Simulation summary

[PBE+D3(BJ)] trigonal titanium platinum selenide TiPtSe4 [P-3m1], Ta_Ti, site fraction 1/4: substitution energy = 1.07 eV
[PBE+D3] monoclinic ordered In0.25Ga0.75P0.25As0.75 [Pm], Te_As (next to 2 Ga and 2 In), site fraction 1/12 (remark: doubtful: it includes the strain energy of another functional's geometry): substitution energy = 0.78 eV
[r2SCAN+rVV10] trigonal ordered W0.5Mo0.5S1.25Se0.75 [P3m1], Sb_S (site 4 of 5), site fraction 1/15 (remark: doubtful: it includes the strain energy of another functional's geometry): substitution energy = 2.88 eV
[SevenNet-0 (machine-learned potential)] orthorhombic molybdenum disilicide [Fmmm], vanadium atom occupying a Mo lattice site, 1-in-9 doping, with +0.75% equibiaxial strain parallel to (110): substitution energy = 0.44 eV
[DFT (PBEsol)] chalcopyrite CuGaTe2 [I-42d], Se substituting for Te, 1 in 16: substitution energy = -0.31 eV
[MACE-MPA-0 (machine-learned potential)] trigonal ordered Ga0.5Al0.5As [P3m1], Zn_Al (site 3 of 3), site fraction 1/9: substitution energy = 0.85 eV
[SevenNet-l3i5 (machine-learned potential)] Sn2GeSiO8 [Cmmm], Sb substituting for Ge, 1 in 4: substitution energy = 1.01 eV
[DFT (PBE)] trigonal AlB2P3 [P3m1], Si_Al, site fraction 1/4: substitution energy = 0.69 eV
[DFT (PBEsol)] trigonal ordered W0.5Mo0.5Se1.5Te0.5 [P3m1], Ta_W, site fraction 1/4 (remark: doubtful: it includes the strain energy of another functional's geometry): substitution energy = -0.49 eV
[r2SCAN meta-GGA] hexagonal lithium phosphide [P6_3/mmc], Si_P, site fraction 1/6 (remark: doubtful): substitution energy = 2.99 eV
[r2SCAN meta-GGA] AuBe5-type ZrNi5 [F-43m], Y substituting for Zr, 1 in 4 (remark: doubtful: it includes the strain energy of another functional's geometry): substitution energy = 0.75 eV
[r2SCAN+rVV10] ZrTiO4 [C2/m], V substituting for Ti, 1 in 6 (remark: doubtful: it includes the strain energy of another functional's geometry): substitution energy = 2.27 eV